First-principles data

We ran LDA on perovskite-structured PbTiO3 (film orientation: (110), biaxial strain: -2%, SG: Pm) (remark: not checked against measurements; one mode may be slightly unstable) and found that its energy cost of straining the stress-free cell is 27.6 meV per formula unit and its mean in-plane stress (positive for tension) is -4.0 GPa.